DFT results

According to HSE06, Ru_{Al} in ordered In0.25Al0.75As [P-43m, No. 215] (ordered phase of the alloy) has a distance between Ru and its nearest neighbor As in the -2 charge state of 2.46 Å and a displacement of Ru from the lattice site in charge state -2 of 0.01 Å.